Formula; Space group; Method; Result
Sc2BaTe4; Pnma, no. 62; r²SCAN+rVV10; "volumetric mass density 5.47 g/cm³; energy relative to competing phases -32 meV per atom; atomisation energy per atom 4.60 eV per atom"
ZnP3S3; P-1, no. 2; r²SCAN+rVV10; total magnetic moment per atom 0.00 Bohr magnetons per atom
2H-MoSeS; -; the Wannier-Mott model (on r²SCAN's masses and permittivity); "a_exc (Wannier-Mott) 12.6 Å; E_b (Wannier-Mott) 0.050 eV"
KCdCO3F; P-6c2, no. 188; r2SCAN; formation enthalpy -1.94 eV per atom